DFT results

NbCuSi (P4/nmm), (111) surface by RPBE -> DFT-RPBE adsorption energy E<sub>ads</sub> of O -0.788 eV
Fe<sub>2</sub>AlB<sub>2</sub> MAB phase, (111)-oriented surface by RPBE -> DFT-RPBE adsorption energy E<sub>ads</sub> of O -0.77 eV, DFT-RPBE adsorption energy E<sub>ads</sub> of N -0.51 eV, DFT-RPBE ΔΔE_ads(N − O) 0.263 eV
Pd<sub>5</sub>InAs (palladium indium arsenide) (P4/mmm, #123), (112)-oriented surface by RPBE -> DFT-RPBE adsorption energy E<sub>ads</sub> of O 1.496 eV, RPBE adsorption energy of OOH 3.78 eV, energy of adsorption of O minus that of OOH using the Hammer–Hansen–Nørskov revised PBE (RPBE) functional -2.28 eV
Sc2Mo (P4/nmm), (001) surface by RPBE -> DFT-RPBE adsorption energy E<sub>ads</sub> of O -3.31 eV, DFT-RPBE adsorption energy E<sub>ads</sub> of C 0.15 eV, DFT-RPBE ΔΔE_ads(C − O) 3.47 eV